Calculated properties

## WIr2 (space group Cmcm)
r²SCAN results
bare intraband plasma frequency ħω_p: 5.76 eV
smallest eigenvalue of the unscreened plasma frequency tensor: 4.17 eV
solar absorptance of an opaque sample: 40 %
visible transmittance T_vis at a film thickness of 10 nm: 13 %
width of the hyperbolic region: 0.00 eV
mean interband ε″ (800–2500 nm): 28

## BaNiGe3 (space group Cmcm)
r²SCAN results
bare intraband plasma frequency ħω_p: 4.26 eV
smallest eigenvalue of the unscreened plasma frequency tensor: 3.19 eV
lowest bulk plasmon energy: 12.95 eV
quasi-static Q_LSPR (−ε1/ε2) at 633 nm: 0.09
solar absorptance of an opaque sample: 41 %
visible transmittance T_vis at a film thickness of 10 nm: 25 %

## Ca2Ni2Rh3B4 (space group Fmmm)
r²SCAN results
bare intraband plasma frequency ħω_p: 2.65 eV
smallest eigenvalue of the unscreened plasma frequency tensor: 2.09 eV
lowest bulk plasmon energy: 11.85 eV
quasi-static Q_LSPR (−ε1/ε2) at 633 nm: 0.12
solar absorptance of an opaque sample: 48 %
visible transmittance T_vis at a film thickness of 10 nm: 30 %

## NiSn4 (space group Ccce)
r²SCAN results
bare intraband plasma frequency ħω_p: 5.19 eV
smallest eigenvalue of the unscreened plasma frequency tensor: 5.01 eV
lowest bulk plasmon energy: 14.18 eV
quasi-static Q_LSPR (−ε1/ε2) at 633 nm: 0.52
solar absorptance of an opaque sample: 28 %
visible transmittance T_vis at a film thickness of 10 nm: 12 %

## CaAu11Si (space group C2/m)
r²SCAN results
bare intraband plasma frequency ħω_p: 4.96 eV
smallest eigenvalue of the unscreened plasma frequency tensor: 4.73 eV
quasi-static Q_LSPR (−ε1/ε2) at 633 nm: 0.93
solar absorptance of an opaque sample: 30 %
visible transmittance T_vis at a film thickness of 10 nm: 35 %
width of the hyperbolic region: 0.00 eV

## LaMg3In4 (space group P4/mmm)
r²SCAN results
bare intraband plasma frequency ħω_p: 4.75 eV
smallest eigenvalue of the unscreened plasma frequency tensor: 4.65 eV
lowest bulk plasmon energy: 11.61 eV
quasi-static Q_LSPR (−ε1/ε2) at 633 nm: 0.97
solar absorptance of an opaque sample: 24 %
visible transmittance T_vis at a film thickness of 10 nm: 20 %

## Mg5Pd6P (space group Cmmm)
r²SCAN results
bare intraband plasma frequency ħω_p: 4.99 eV
smallest eigenvalue of the unscreened plasma frequency tensor: 4.67 eV
lowest bulk plasmon energy: 15.37 eV
quasi-static Q_LSPR (−ε1/ε2) at 633 nm: 0.64
solar absorptance of an opaque sample: 34 %
visible transmittance T_vis at a film thickness of 10 nm: 40 %

## Ba2Pt4SnAs3 (space group P-4m2)
r²SCAN results
bare intraband plasma frequency ħω_p: 3.93 eV
smallest eigenvalue of the unscreened plasma frequency tensor: 2.48 eV
lowest bulk plasmon energy: 12.62 eV
quasi-static Q_LSPR (−ε1/ε2) at 633 nm: 0.20
solar absorptance of an opaque sample: 45 %
visible transmittance T_vis at a film thickness of 10 nm: 38 %

## Sr2Pt3InGa4 (space group P-4m2)
r²SCAN results
bare intraband plasma frequency ħω_p: 4.84 eV
smallest eigenvalue of the unscreened plasma frequency tensor: 2.92 eV
lowest bulk plasmon energy: 12.78 eV
quasi-static Q_LSPR (−ε1/ε2) at 633 nm: 0.62
solar absorptance of an opaque sample: 35 %
visible transmittance T_vis at a film thickness of 10 nm: 32 %

## ScMg2Zn6 (space group P6/mmm)
r²SCAN results
bare intraband plasma frequency ħω_p: 5.52 eV
smallest eigenvalue of the unscreened plasma frequency tensor: 4.97 eV
lowest bulk plasmon energy: 12.89 eV
quasi-static Q_LSPR (−ε1/ε2) at 633 nm: 0.98
solar absorptance of an opaque sample: 27 %
visible transmittance T_vis at a film thickness of 10 nm: 23 %

## Ta4N5 (space group I4/m)
r²SCAN results
bare intraband plasma frequency ħω_p: 5.39 eV
smallest eigenvalue of the unscreened plasma frequency tensor: 2.97 eV
lowest bulk plasmon energy: 3.05 eV
onset of interband transitions: 0.80 eV
photon-energy span of the clear window above the plasmon: 0.00 eV
quasi-static Q_LSPR (−ε1/ε2) at 633 nm: 0.05

## La3PS2 (space group P-3m1)
r²SCAN+rVV10 results
bare intraband plasma frequency ħω_p: 4.53 eV
lowest bulk plasmon energy: 1.78 eV
photon-energy span of the clear window above the plasmon: 0.05 eV
solar absorptance of an opaque sample: 50 %
visible transmittance T_vis at a film thickness of 10 nm: 76 %
width of the hyperbolic region: 0.00 eV

## MnCo5 (space group P-62m)
r²SCAN results
bare intraband plasma frequency ħω_p: 6.11 eV
smallest eigenvalue of the unscreened plasma frequency tensor: 5.89 eV
quasi-static Q_LSPR (−ε1/ε2) at 633 nm: 0.30
solar absorptance of an opaque sample: 32 %
visible transmittance T_vis at a film thickness of 10 nm: 16 %
mean interband ε″ (800–2500 nm): 38

## LaCu8Al4 (space group I4/mmm)
r²SCAN results
bare intraband plasma frequency ħω_p: 4.54 eV
smallest eigenvalue of the unscreened plasma frequency tensor: 4.43 eV
lowest bulk plasmon energy: 14.09 eV
quasi-static Q_LSPR (−ε1/ε2) at 633 nm: 0.49
solar absorptance of an opaque sample: 33 %
visible transmittance T_vis at a film thickness of 10 nm: 26 %

## Dy2Rh3Si5 (space group C2/c)
r²SCAN results
bare intraband plasma frequency ħω_p: 2.33 eV
smallest eigenvalue of the unscreened plasma frequency tensor: 2.19 eV
lowest bulk plasmon energy: 18.40 eV
solar absorptance of an opaque sample: 49 %
visible transmittance T_vis at a film thickness of 10 nm: 30 %
width of the hyperbolic region: 0.00 eV

## Ti6Ru5Ir (space group Immm)
r²SCAN results
bare intraband plasma frequency ħω_p: 4.14 eV
smallest eigenvalue of the unscreened plasma frequency tensor: 4.05 eV
lowest bulk plasmon energy: 11.08 eV
solar absorptance of an opaque sample: 44 %
visible transmittance T_vis at a film thickness of 10 nm: 11 %
width of the hyperbolic region: 0.00 eV

## ScCu3Ga2 (space group P63/mmc)
r²SCAN results
bare intraband plasma frequency ħω_p: 4.92 eV
smallest eigenvalue of the unscreened plasma frequency tensor: 2.89 eV
lowest bulk plasmon energy: 14.22 eV
quasi-static Q_LSPR (−ε1/ε2) at 633 nm: 0.36
solar absorptance of an opaque sample: 35 %
visible transmittance T_vis at a film thickness of 10 nm: 23 %

## LaInSn2 (space group P4/mmm)
r²SCAN results
bare intraband plasma frequency ħω_p: 6.16 eV
smallest eigenvalue of the unscreened plasma frequency tensor: 5.86 eV
lowest bulk plasmon energy: 12.96 eV
quasi-static Q_LSPR (−ε1/ε2) at 633 nm: 0.90
solar absorptance of an opaque sample: 26 %
visible transmittance T_vis at a film thickness of 10 nm: 23 %

## CrPd3Pt4 (space group I4/mmm)
r²SCAN results
bare intraband plasma frequency ħω_p: 5.31 eV
smallest eigenvalue of the unscreened plasma frequency tensor: 4.27 eV
quasi-static Q_LSPR (−ε1/ε2) at 633 nm: 0.72
solar absorptance of an opaque sample: 25 %
visible transmittance T_vis at a film thickness of 10 nm: 17 %
width of the hyperbolic region: 0.00 eV

## La6RhP2S3 (space group C2/m)
r²SCAN+rVV10 results
bare intraband plasma frequency ħω_p: 2.14 eV
smallest eigenvalue of the unscreened plasma frequency tensor: 1.34 eV
lowest bulk plasmon energy: 11.86 eV
solar absorptance of an opaque sample: 62 %
visible transmittance T_vis at a film thickness of 10 nm: 55 %
width of the hyperbolic region: 0.00 eV

## BaZn2GaAl (space group I4mm)
r²SCAN results
bare intraband plasma frequency ħω_p: 5.40 eV
lowest bulk plasmon energy: 11.38 eV
solar absorptance of an opaque sample: 40 %
visible transmittance T_vis at a film thickness of 10 nm: 23 %
width of the hyperbolic region: 0.00 eV
mean interband ε″ (800–2500 nm): 21

## Ca2ZnAl (space group P4/mmm)
r²SCAN results
bare intraband plasma frequency ħω_p: 4.57 eV
smallest eigenvalue of the unscreened plasma frequency tensor: 3.82 eV
lowest bulk plasmon energy: 11.63 eV
quasi-static Q_LSPR (−ε1/ε2) at 633 nm: 0.24
solar absorptance of an opaque sample: 34 %
visible transmittance T_vis at a film thickness of 10 nm: 31 %

## SrMg4Pt (space group Pmma)
r²SCAN results
bare intraband plasma frequency ħω_p: 4.39 eV
smallest eigenvalue of the unscreened plasma frequency tensor: 3.49 eV
lowest bulk plasmon energy: 9.32 eV
quasi-static Q_LSPR (−ε1/ε2) at 633 nm: 0.85
solar absorptance of an opaque sample: 28 %
visible transmittance T_vis at a film thickness of 10 nm: 34 %

## Zr6CoGe2 (space group P-62m)
r²SCAN results
bare intraband plasma frequency ħω_p: 3.20 eV
smallest eigenvalue of the unscreened plasma frequency tensor: 2.46 eV
lowest bulk plasmon energy: 17.27 eV
quasi-static Q_LSPR (−ε1/ε2) at 633 nm: 0.05
solar absorptance of an opaque sample: 42 %
visible transmittance T_vis at a film thickness of 10 nm: 24 %

## La2PdAu4Ga3 (space group P-4m2)
r²SCAN results
bare intraband plasma frequency ħω_p: 4.56 eV
smallest eigenvalue of the unscreened plasma frequency tensor: 3.33 eV
lowest bulk plasmon energy: 11.37 eV
quasi-static Q_LSPR (−ε1/ε2) at 633 nm: 0.41
solar absorptance of an opaque sample: 36 %
visible transmittance T_vis at a film thickness of 10 nm: 32 %

## Sr2Pd4Sb3P (space group P-4m2)
r²SCAN results
bare intraband plasma frequency ħω_p: 3.99 eV
smallest eigenvalue of the unscreened plasma frequency tensor: 2.35 eV
lowest bulk plasmon energy: 13.82 eV
quasi-static Q_LSPR (−ε1/ε2) at 633 nm: 0.90
solar absorptance of an opaque sample: 39 %
visible transmittance T_vis at a film thickness of 10 nm: 54 %

## Ba2Au5Zn5 (space group Pmmm)
r²SCAN results
bare intraband plasma frequency ħω_p: 5.13 eV
smallest eigenvalue of the unscreened plasma frequency tensor: 3.83 eV
lowest bulk plasmon energy: 7.48 eV
quasi-static Q_LSPR (−ε1/ε2) at 633 nm: 1.2
solar absorptance of an opaque sample: 26 %
visible transmittance T_vis at a film thickness of 10 nm: 36 %

## Ca2AgIn7 (space group P-4m2)
r²SCAN results
bare intraband plasma frequency ħω_p: 4.34 eV
smallest eigenvalue of the unscreened plasma frequency tensor: 2.21 eV
lowest bulk plasmon energy: 11.13 eV
quasi-static Q_LSPR (−ε1/ε2) at 633 nm: 0.10
solar absorptance of an opaque sample: 36 %
visible transmittance T_vis at a film thickness of 10 nm: 15 %

## HfNiIr2 (space group P4/mmm)
r²SCAN results
bare intraband plasma frequency ħω_p: 5.24 eV
smallest eigenvalue of the unscreened plasma frequency tensor: 4.48 eV
lowest bulk plasmon energy: 14.84 eV
solar absorptance of an opaque sample: 41 %
visible transmittance T_vis at a film thickness of 10 nm: 20 %
width of the hyperbolic region: 0.00 eV

## NiSbTe (space group Pmn21)
r²SCAN results
bare intraband plasma frequency ħω_p: 4.40 eV
smallest eigenvalue of the unscreened plasma frequency tensor: 4.19 eV
lowest bulk plasmon energy: 17.50 eV
solar absorptance of an opaque sample: 42 %
visible transmittance T_vis at a film thickness of 10 nm: 17 %
width of the hyperbolic region: 0.00 eV

## KNpS3 (space group Pm-3m)
r²SCAN+rVV10 results
bare intraband plasma frequency ħω_p: 2.01 eV
lowest bulk plasmon energy: 12.12 eV
solar absorptance of an opaque sample: 71 %
visible transmittance T_vis at a film thickness of 10 nm: 61 %
mean interband ε″ (800–2500 nm): 6.5

## BaPd2In3 (space group Cmcm)
r²SCAN results
bare intraband plasma frequency ħω_p: 3.64 eV
smallest eigenvalue of the unscreened plasma frequency tensor: 3.43 eV
lowest bulk plasmon energy: 10.52 eV
quasi-static Q_LSPR (−ε1/ε2) at 633 nm: 0.23
solar absorptance of an opaque sample: 41 %
visible transmittance T_vis at a film thickness of 10 nm: 31 %